{"formula": "HgZnSe2", "sg": "Cm", "case": "holes", "xc": "r2SCAN + spin-orbit coupling", "remark": "The undoped crystal's own electrons and holes change the coefficient by 10 μV/K or more up to 10¹⁸ per cm³ at 600 K and up to 10¹⁹ at 900 K, and the second set's often at heavier doping and lower temperature too. Those values, of which some even have their sign reversed, hang on the gap, and on giving electrons and holes the same relaxation time. r2SCAN usually makes a gap too narrow. HSE06 gives these bands a gap of 0.84 eV", "Seebeck coefficient at 900 K (doping 1e+18 per cm³) [μV/K]": -125, "Seebeck coefficient at 900 K (doping 1e+19 per cm³) [μV/K]": 272, "Seebeck coefficient at 900 K (doping 1e+20 per cm³) [μV/K]": 266, "Seebeck coefficient at 900 K (doping 1e+21 per cm³) [μV/K]": 121}
{"formula": "Hf3ZrS8", "sg": "R-3m", "case": "holes", "xc": "r2SCAN + spin-orbit coupling", "remark": "The undoped crystal's own electrons and holes change the coefficient by 10 μV/K or more up to 10¹⁸ per cm³ at 900 K, and the second set's often at heavier doping and lower temperature too. Those values hang on the gap, and on giving electrons and holes the same relaxation time. r2SCAN usually makes a gap too narrow. HSE06 gives these bands a gap of 1.69 eV", "Seebeck coefficient at 900 K (doping 1e+18 per cm³) [μV/K]": 671, "Seebeck coefficient at 900 K (doping 1e+19 per cm³) [μV/K]": 529, "Seebeck coefficient at 900 K (doping 1e+20 per cm³) [μV/K]": 332, "Seebeck coefficient at 900 K (doping 1e+21 per cm³) [μV/K]": 146}
{"formula": "Bi3O2Se3", "sg": "I4/mmm", "case": "holes", "xc": "r2SCAN + spin-orbit coupling", "remark": "The undoped crystal's own electrons and holes change the coefficient by 10 μV/K or more up to 10¹⁹ per cm³ at 300 K, up to 10²⁰ at 600 K and up to 10²⁰ at 900 K, and the second set's often at heavier doping and lower temperature too. Those values, of which some even have their sign reversed, hang on the gap, and on giving electrons and holes the same relaxation time. r2SCAN usually makes a gap too narrow. HSE06 gives these bands a gap of 0.38 eV", "Seebeck coefficient at 900 K (doping 1e+18 per cm³) [μV/K]": -106, "Seebeck coefficient at 900 K (doping 1e+19 per cm³) [μV/K]": -99, "Seebeck coefficient at 900 K (doping 1e+20 per cm³) [μV/K]": 5, "Seebeck coefficient at 900 K (doping 1e+21 per cm³) [μV/K]": 133}
{"formula": "C16H14K2N6O5", "sg": "C2", "case": "holes", "xc": "HSE06 + spin-orbit coupling", "remark": "The holes are so heavy that they may hop rather than move in bands, which the calculation assumes", "Seebeck coefficient at 900 K (doping 1e+18 per cm³) [μV/K]": 788, "Seebeck coefficient at 900 K (doping 1e+19 per cm³) [μV/K]": 589, "Seebeck coefficient at 900 K (doping 1e+20 per cm³) [μV/K]": 391, "Seebeck coefficient at 900 K (doping 1e+21 per cm³) [μV/K]": 189}
{"formula": "AuAlTe2", "sg": "Ibam", "case": "holes", "xc": "HSE06 + spin-orbit coupling", "Seebeck coefficient at 900 K (doping 1e+18 per cm³) [μV/K]": 546, "Seebeck coefficient at 900 K (doping 1e+19 per cm³) [μV/K]": 350, "Seebeck coefficient at 900 K (doping 1e+20 per cm³) [μV/K]": 174, "Seebeck coefficient at 900 K (doping 1e+21 per cm³) [μV/K]": 72}
{"formula": "Cd2Si2As3P", "sg": "C2", "case": "n-type conduction", "xc": "r2SCAN + spin-orbit coupling", "Seebeck coefficient at 900 K (doping 1e+18 per cm³) [μV/K]": -590, "Seebeck coefficient at 900 K (doping 1e+19 per cm³) [μV/K]": -400, "Seebeck coefficient at 900 K (doping 1e+20 per cm³) [μV/K]": -242, "Seebeck coefficient at 900 K (doping 1e+21 per cm³) [μV/K]": -117}
{"formula": "CuVO4", "sg": "Imma", "case": "holes", "xc": "HSE06 + spin-orbit coupling", "Seebeck coefficient at 900 K (doping 1e+18 per cm³) [μV/K]": 766, "Seebeck coefficient at 900 K (doping 1e+19 per cm³) [μV/K]": 568, "Seebeck coefficient at 900 K (doping 1e+20 per cm³) [μV/K]": 371, "Seebeck coefficient at 900 K (doping 1e+21 per cm³) [μV/K]": 187}
{"formula": "BaSc2(SeO3)4", "sg": "P-1", "case": "electrons", "xc": "r2SCAN + spin-orbit coupling", "Seebeck coefficient at 900 K (doping 1e+18 per cm³) [μV/K]": -799, "Seebeck coefficient at 900 K (doping 1e+19 per cm³) [μV/K]": -600, "Seebeck coefficient at 900 K (doping 1e+20 per cm³) [μV/K]": -402, "Seebeck coefficient at 900 K (doping 1e+21 per cm³) [μV/K]": -205}